Calculated properties

formula; space group; system; experimental value; functional; work function [eV]
tetragonal Ca-Mg-La compound CaMgLa₂; P4/mmm; (110) surface plane, 11.3 Å film; -; r2SCAN+D3(BJ)-ATM; 2.93
tetragonal Zr-Au compound ZrAu; P4/nmm; (101) surface plane, 12.2 Å film; -; r2SCAN; 4.49
tetragonal Ir-Rh-Ni-Al compound IrRhNi₂Al₄; P4/mmm; (110) surface plane, 8.3 Å film; -; N12; 4.60
Mg-Pd-Zn compound Mg₃PdZn; -; (110)-oriented film, about 9 Å thick (on the ordered crystal's own axes), with In for the outermost Mg; -; HSE06; 4.10
Nb-Cu compound Nb₂Cu; -; (101)-oriented film, about 8 Å thick, with Ag for the outermost Cu; -; MGGAC; 4.24
tetragonal Ti-Pd compound Ti₃Pd₂; P4/mmm; (110) surface plane, 6.0 Å film; -; r2SCAN; 3.95
trigonal Ti-Ru-Al compound TiRu₃Al₂; P3̄m1; (101̄0) surface plane, 11.1 Å film; -; AM05; 4.16
SrIrNiZn; -; (11-20) film, about 8 Å thick, with Ru for the outermost Ir; -; PBEsol; 3.82
Pt; I4/mmm; (110) surface, 7.1 Å film; Pt (Fm-3m): work function 5.84 eV (single crystal, (110) face, field emission); LDA; 6.06
Pd8Au3; C2/m; (001) surface, 9.7 Å film; -; HSE06; 5.00
Ba-Sr-Au compound BaSr₂Au₆; -; (101̄0)-oriented film, about 7 Å thick ({11-20} on the underlying hexagonal axes); -; LDA; 3.82
tetragonal Ti-Pd-Ni compound Ti₃PdNi₂; P4/mmm; (110) surface plane, 7.9 Å film; -; HSE06; 4.05